Calculated properties

LAK on r2SCAN geometries gives an O atom (bonded to 1 In, 1 Ga and 1 Zn; 3.88 Å from the defect) at an O vacancy (charge 0; the missing O was bonded to 2 In and 1 Zn; nearest metals Zn at 1.6 Å, In at 1.9 Å, In at 1.9 Å, Ga at 3.3 Å and Zn at 3.6 Å) in amorphous InGaZnO4 cooled from the melt at 3 K/ps (remark: such values missed their lab check; a learned potential made the glass) a nuclear quadrupole coupling constant C_Q of ¹⁷O of 3.06 MHz.